Ti3WAl2C2 (P3m1), Mo replacing Ti (site 2 of 3), 1 in 12
functional: BEEF-vdW
density of states within about 0.4 eV of the Fermi level: 0.438 states/eV per atom

RuIr3Si2 (Pmc2_1)
functional: HISS
density of states within about 0.4 eV of the Fermi level: 0.284 states/eV per atom

CoNi3Au2Cu2N2 (Fmmm)
functional: r²SCAN
net magnetic moment: 0.20 μB/atom

La2MnIr3P4 (P-4m2), Mo replacing Mn, 1 in 4
functional: mBEEF
density of states within about 0.4 eV of the Fermi level: 0.414 states/eV per atom
spin polarisation near the Fermi level: 3.40 %
net spin moment of the cell: 11.61 μB
largest spin moment on one atom: 3.823 μB

cubic perovskite BaNbO3 (Pm-3m), Zn substituting for Nb, 1 in 8
functional: GGA-PBEsol
remark: doubtful
density of states within about 0.4 eV of the Fermi level: 0.280 states/eV per atom

Fe2Pt2Ni5 (C2/m)
functional: r²SCAN
remark: without LO-TO splitting
highest zone-center phonon frequency: 289 cm-1

BaAu2Sn (P63/mmc), Cu substituting for Au, 25% Cu
functional: optB88-vdW
density of states within about 0.4 eV of the Fermi level: 0.478 states/eV per atom

TaNb2MoCo8 (Cm)
functional: HSE
density of states within about 0.4 eV of the Fermi level: 0.519 states/eV per atom
spin polarisation near the Fermi level: 14.77 %

Mg2CdO3 (Cc), neutral Mg vacancy (site 2 of 2), 36-atom cell, from the pure elements
functional: GGA-PBEsol
formation energy: 8.66 eV

(010) Sc2WBiO8 surface (Cmmm), 10.3 Å film
functional: r²SCAN+rVV10
surface energy: 0.85 J/m2

BaAl2Ti2O8 (P-3)
functional: rigid-ion Morse (force field)
lowest optical phonon at the zone centre (negative if imaginary): 95.72 cm⁻¹

AlZn15S10Te6 (P1)
functional: r²SCAN
remark: doubtful
largest spin moment on one atom: 0.018 μB

Ni5GaSe2 (I4/mmm)
functional: r²SCAN+rVV10
formation energy: -0.36 eV/atom

Ir3S2Te4 (C2/m)
functional: MS1
remark: doubtful: it includes the strain energy of another functional's geometry
formation energy: -0.28 eV/atom

PdSi2P3 (Imm2), S substituting for P (next to 2 Pd and 2 Si), 1 in 15
functional: r²SCAN+SOC
remark: doubtful: the average over energy may be far from the value at the Fermi level itself, and can even change the other way
density of states within about 0.4 eV of the Fermi level: 0.159 states/eV per atom

NpCo2Si2 (I4/mmm)
functional: HSE
remark: not the ground state
density of states within about 0.4 eV of the Fermi level: 0.338 states/eV per atom
spin polarisation near the Fermi level: 31.47 %
largest spin moment on one atom: 3.163 μB

(001) In2HfO5 surface (Cmcm), 16.1 Å film
functional: GGA-PBEsol
ionization energy: 6.13 eV

Cd3Hg3S5Se (P1), neutral vacancy on the Cd sublattice (site 2 of 3), 36-atom cell, from the pure elements
functional: GGA-PBEsol
formation energy: 3.18 eV

MgHg3SeTe3 (R3m), (11-20) surface, 9.1 Å film
functional: r²SCAN+D4
electron affinity: 4.18 eV

PtSbSe (P3m1)
functional: HSE
calculated band gap: 0.00 eV

(10-10) LaPtPdIn surface (P6_3mc), 4.0 Å film
functional: PET-OMAD-S (machine-learned potential)
surface energy: 1.31 J/m2

Li3Ba3SbBi2 (P-62m)
functional: GGA-PBEsol
elastic constant C33: 62.86 GPa
elastic constant C44: 26.97 GPa
highest zone-centre vibration of the computed cell: 259.7 cm⁻¹
Poisson's ratio (Hill average): 0.252
longitudinal speed of sound in a polycrystal: 3.089 km/s
transverse speed of sound in a polycrystal: 1.778 km/s

(11-20) YIr2O6 surface (P-31m), 5.2 Å film
functional: r²SCAN
remark: not the ground state
mean distance to the nearest neighbour: 1.933 Å
distance between the film's outermost nuclei: 4.404 Å
shortest distance between two atoms: 1.838 Å

monoclinic Ag2CO3
functional: SCAN+rVV10
calculated widest gap near the Fermi level: 0.729 eV
calculated gap between filled and empty levels: 0.729 eV
experiment: band gap = 2.5 eV (monoclinic)